When Cd2 Eu1 Sb2 (P-3m1, trigonal) is calculated with DFT-r2SCAN, the formation energy is -0.64 eV atom⁻¹. We ran MACE-MPA-0+D3(BJ) (machine-learned potential) on Al1 O1 (I4/mmm, tetragonal) and found that its single-crystal elastic constant C11 is 166.2 GPa, its single-crystal elastic constant C12 is 195.7 GPa, its single-crystal elastic constant C13 is 53.56 GPa, its single-crystal elastic constant C33 is 178.8 GPa and its single-crystal elastic constant C44 is 59.13 GPa. When a neutral Ru_Ge center (8-fold site) in Ge4 Ni3 Pt1 Ru3 (P3m1, trigonal) (33-atom cell, μi = μi(pure element)) is calculated with MACE-MPA-0 (machine-learned potential), the defect formation energy is 1.72 eV. We ran DFT (LDA) on Hg1 Se2 Te1 (C2/m, monoclinic) (remark: doubtful: it relaxed to a cell whose proportions differ from the given one's by over 8%) and found that its lowest optical phonon frequency at Γ (imaginary shown as negative) is 52.42 cm-1.